| Compound | Symmetry | System | Theory | Remark | Result |
|---|---|---|---|---|---|
| half-monolayer (2×1) phase of O in triply coordinated sites on Mo(110) | - | C atom (in C2F3O2; bonded to 3 F and C) of reacted CF3COOH (split into C2F3O2 (on Mo) and H (on Mo)), at a coverage of 0.89/nm² | r2SCAN+rVV10 | other products may be lower | shortest bond length C-F 1.32 Å; longest bond length C-F 1.34 Å; bond length C-C 1.54 Å; height above the adsorbate-free surface's top heavy atom 2.7 Å |
| EtOH adsorbed on bare anatase TiO2(101) | - | coverage 0.86 per nm², intact | RPA@PBEsol//r2SCAN+rVV10 | - | adsorption energy (negative if bound) -1.06 eV |
| TS3 structure on the aqueous-phase pathway for Si–O scission of Si(OSiH3)3-OH (a molecular model of SiO2) by the HF2⁻ anion | - | 3 further explicit waters, etchant at 1 mol/L, associative path; at this point: Si-O breaks | ωB97M-V/SMD//B3LYP-D4 | - | Si-O Wiberg bond order (bond to the leaving group) 0.20; intrinsic atomic orbital charge on the central Si 1.95 e; intrinsic atomic orbital charge on the leaving O -0.76 e |
| the reaction CH3C* → CH2C* + H* on Si-terminated IrSi(011) (axes b < a < c) | - | - | rev-vdW-DF2 | this method missed its lab check | activation barrier from the adsorbed reactant 0.69 eV |
| a-InGaZnO4 (low density, 4.75 g/cc) | - | O atom (bonded to 3 In and 1 Ga; 2.63 Å from the defect) at an O vacancy holding one H (charge -1; as H on metal; the missing O was bonded to 3 In; nearest metals In at 2.0 Å, In at 2.2 Å, In at 2.3 Å, Ga at 3.2 Å and Zn at 3.6 Å) | DFT (r2SCAN) | not checked against measurements; a learned potential made the glass; it may ionize in a larger cell; metals trap two of the electrons, and in HSE06 such forms are almost never as stable as charge +1; without the cell's charged background, about 0.2 eV higher per unit of positive charge; with the core hole its sign may differ | initial-state O 1s binding-energy shift (relative to its element's mean in the defect-free film) 0.01 eV; initial-state O 1s binding-energy shift (relative to the same atom without the defect) 0.26 eV |
| an O vacancy with added F near the interface of amorphous HfO2 on amorphous In3GaZn2O8 | - | 6.4 Å into the amorphous In3GaZn2O8 from interface 1 | hybrid DFT (HSE06) | one site in one model; shallow levels aren't counted | stable charge across the gap of amorphous In3GaZn2O8 1 e |
| monolayer MoS2 with 8.6 H per nm² adsorbed | - | removal of one surface atom as H2S(g), surface area of 1.40 nm² per cell | rev-vdW-DF2//r2SCAN+rVV10 | not checked against measurements; a rebuilt layer, which a real surface needn't reach; an upper bound | removal energy (at the easiest site found, with any ligands taken from the surface) -0.32 eV |
| In-Ga-Zn oxide (amorphous, 2:2:1 metal atomic ratio) | - | O atom (bonded to 1 In, 1 Ga and 1 Zn at 1.85 to 2.15 Å), pristine, quenched model 4 | r2SCAN with semicore states | such values missed their lab check; a learned potential made the glass | quadrupole coupling C_Q of ¹⁷O 4.10 MHz |
| Al(CH2CHCH2)I2* dissociation to Al(CH2CHCH2)I* + I* on the RhAl(110) surface exposing both Al and Rh | - | - | r2SCAN+rVV10//rev-vdW-DF2 | this method puts whole depositions too far uphill | reaction energy (each species adsorbed separately) -0.18 eV |
| polar Pca2₁ orthorhombic ZrO2 | - | (001) film, equibiaxial strain +1% (tensile positive) | r2SCAN+rVV10 | - | mean Born effective charge of Zr 5.37 e; mean Born effective charge of O -2.69 e |
| α-cristobalite SiO2(101) with 4.9 single silanols per nm² | - | adsorbed product of the step O-AlEt2* + NH3 → O-AlEt(NH2)* + C2H6 (earlier: AlEt3 monomer binds at O-H and loses Et as C2H6), coverage 0.61 per nm² | r2SCAN on r2SCAN+rVV10 geometries | the product may have lower forms | shift of the vacuum level by the adsorbate (relative to the adsorbate-free surface) -0.18 eV |
| gaseous InMe(OtBu)⁺ | - | singlet, cation of: (tert-butoxo)(methyl)indium | ωB97X-D3(BJ) | - | zero-point energy 4.413 eV |
| CH3O* on Ru(0001) | - | in-plane cell area 1.02 nm² | rev-vdW-DF2 | - | work function (1.0 per nm²) 4.70 eV; mean Bader charge per adsorbate (1.0 per nm²) -0.46 e; work function (2.0 per nm²) 4.25 eV; mean Bader charge per adsorbate (2.0 per nm²) -0.49 e; work function (3.9 per nm²) 3.54 eV; mean Bader charge per adsorbate (3.9 per nm²) -0.51 e |
| V_O in a-In-Ga-O (In:Ga = 1:2) | - | averaged over sites | DD-PBE0 | a learned potential made the glass; not checked against measurements; only 15 of 32 sites gave a value; in r2SCAN it would probably ionise first at most sites; a larger cell would probably lower r2SCAN's barrier at most sites | lowest single-hop barrier (charge 0, the vacancy moves) 1.72 eV |
| *SiI4 → *SiI3 + *I on NbSi2(10-12) (Si-terminated) | - | - | optB88-vdW//rev-vdW-DF2 | the same calculation in rev-vdW-DF2 missed its lab check; it probably has a faster way to split | activation barrier from the adsorbed reactant 0.15 eV; energy of the transition state relative to the gas-phase reactant -0.84 eV |
| O vacancy occupied by a single H atom in amorphous In-Ga-Zn-O (In:Ga:Zn = 2:3:1) | - | - | DFT (r2SCAN) | a learned potential made the glass; not checked against measurements; leaves out levels buried in the valence band; some of its traps are shallow in r2SCAN, and may ionise in a larger cell | standard deviation over sites of the filled Kohn-Sham defect level (charge -1) 0.34 eV |
| the reaction NH3* + O* → NH2* + OH* on Ir(111) | - | - | r2SCAN+rVV10//rev-vdW-DF2 | not checked against measurements | reaction energy (each species adsorbed separately) 0.54 eV |
| the reaction CH3CCH* → CH3CC* + H* on Si-terminated C49-TiSi2(021) (axes a < c < b) | - | - | harmonic transition-state theory on optB88-vdW//rev-vdW-DF2 | the same calculation in rev-vdW-DF2 missed its lab check on barriers | log10 of the forward rate constant in s⁻¹ (200 °C) 9.1; log10 of the forward rate constant in s⁻¹ (300 °C) 9.9; log10 of the forward rate constant in s⁻¹ (400 °C) 10.4; log10 of the backward rate constant in s⁻¹ (300 °C, per site at unit coverages) 8.8; log10 of the reaction probability per collision from the gas (300 °C) 0.0 |
| zinc-blende indium(III) phosphide | - | phosphorus–indium divacancy (V_P–V_In), charge +1, spin 1/2, about Cs symmetry, nucleus: P with 3 In at 2.55 to 2.56 Å, with the most spin | DD-PBE0 on HSE06 geometries | - | net spin on the atom (in its Voronoi cell) 0.668 electrons |
| 4H-SiC | P63mc | Cl on C's site next to a vacancy of C, on the hexagonal site of C and the hexagonal site of C, net spin 0 μB at charge +1 and 1 μB at charge 0 | DFT (r2SCAN) | such values missed their lab check | emission width at 0 K (hole capture at charge 0) 0.47 eV |
| gas-phase reaction Hf(CH3O)3Cp + cyclo[CH2SiH2CH2SiH2] → Hf(CH2SiH2CH2SiH2OCH3)(CH3O)2Cp | - | second reactant: a molecular model of a carbosilane ring of two Si; surface modeled: a low-k organosilicate | ωB97X-D3(BJ) | the new group bends back onto the metal, which a surface may not allow; the bond is only partly broken in the product | reaction entropy at 298 K and 1 bar -248.4 J/(mol K); zero-point contribution to the reaction enthalpy 19.1 kJ/mol |
| an isolated pair of neutral V and Se atoms | - | lowest electronic state found, head-on collision, by centre-of-mass energy | scalar-relativistic PBE0 | not checked against measurements | distance of closest approach (at 1 eV) 1.692 Å; distance of closest approach (at 3 eV) 1.630 Å; distance of closest approach (at 10 eV) 1.488 Å; distance of closest approach (at 30 eV) 1.287 Å; distance of closest approach (at 100 eV) 1.023 Å; distance of closest approach (at 300 eV) 0.784 Å |
| 180° ferroelectric domain wall parallel to (100) in the polar orthorhombic (Pca2_1) phase of HfO2 | - | with the tetragonal pattern reversed and the polar layers in register, strained across the polar axis by +1.5% along a and 0% along b | HSE06 on r2SCAN+rVV10 geometries | not checked against measurements | calculated band gap (of a single domain, on the supercell's k-mesh) 6.1 eV; calculated band gap (with the walls, on the supercell's k-mesh) 5.8 eV; valence band edge relative to a single domain's 0.23 eV; conduction band edge relative to a single domain's -0.07 eV |
| Ge DB with Ge_2O backbonding near the Al2O3/Ge(001) interface | - | 0.3 Å into the Ge from interface 2, the lower (001) face of Ge against Al2O3, total charge 0, reaction: Ge• + H2 → Ge-H + H | RPBE | one path at one site in one model; the released atom ends up bonded, not free; an end point may not be fully relaxed; more than one step, with one saddle converged; not checked against measurements | energy of the transition state relative to the neutral dangling bond alone and H2 in the gas 1.71 eV |